First-principles data

According to HISS, LaFeIrAsP (C222) has a density of states within about 0.2 eV of the Fermi energy of 0.252 states/eV per atom.
At the HSE06 level, Ag$_2$Cu$_4$Al (#160) shows a density of states within about 0.2 eV of the Fermi energy of 0.216 states/eV per atom.
According to optB86b-vdW, Ta$_4$Ru$_5$ (#139) has a density of states within about 0.2 eV of the Fermi energy of 0.818 states/eV per atom.
At the SCAN+rVV10 level, Nb$_2$NiPt (#10) (under biaxial strain of +1.5% in the (001) plane) shows a density of states within about 0.2 eV of the Fermi energy of 0.954 states/eV per atom.
According to HSE06, BaYBi (#139) has a density of states within about 0.2 eV of the Fermi energy of 0.859 states/eV per atom.
At the vdW-DF3-opt1 level, ordered Mg$_{0.5}$Zn$_{0.5}$S$_{0.5}$Se$_{0.5}$ (#10) (pressure: 6 GPa) shows a density of states within about 0.2 eV of the Fermi energy of 0.184 states/eV per atom.
At the HSE06 level, Cu$_2$PbSe$_2$Te (#44) (using the Cu$_2$GeSe$_2$Te cell parameters) shows a density of states within about 0.2 eV of the Fermi energy of 0.144 states/eV per atom.
At the MVS level, V$_7$Ni (#139) shows a density of states within about 0.2 eV of the Fermi energy of 0.889 states/eV per atom.
According to r²SCAN, TiMo$_5$NiPt (#25) (using the TiTa$_5$NiPt cell parameters) has a density of states within about 0.2 eV of the Fermi energy of 1.194 states/eV per atom.
At the LDA level, Mg$_2$NiAl (#194) (+1.5% strain along the [1$\bar{1}$00] axis, no transverse cell relaxation) shows a density of states within about 0.2 eV of the Fermi energy of 0.357 states/eV per atom.
According to PBEsol+SOC, ZnFe$_2$Se$_4$ (#12) has a density of states within about 0.2 eV of the Fermi energy of 0.537 states/eV per atom, a largest atomic spin magnetic moment of 1.002 μ_B and a largest single-atom μ$_{orb}$ (magnitude) of 0.033 μ_B.
At the optPBE-vdW level, Y4SnSbS2 (P2/m, #10) (-0.8% equibiaxial strain in (010)) shows a density of states within about 0.2 eV of the Fermi energy of 0.324 states/eV per atom.
According to WC, TiW$_4$ (#87) has a density of states within about 0.2 eV of the Fermi energy of 0.566 states/eV per atom.
According to PBEsol, FeMnO3 (P21/m) has a density of states within about 0.2 eV of the Fermi energy of 0.380 states/eV per atom, a spin polarisation of the electronic states near the Fermi level of -96.56 % and a largest atomic spin magnetic moment of 3.620 μ_B.
At the WC level, La5As4Sb (I4/mmm) (-0.75% biaxial strain in the (001) plane) shows a density of states within about 0.2 eV of the Fermi energy of 0.099 states/eV per atom.
At the PBEsol level, Ta$_3$Rh$_5$ (#65) (under biaxial strain of -1.2% in the (010) plane) shows a density of states within about 0.2 eV of the Fermi energy of 0.825 states/eV per atom, an energy difference ΔE with respect to the unstrained lattice of 5.604 meV/atom and a mean in-plane stress σ$_∥$ (positive = tensile) of -4.950 GPa.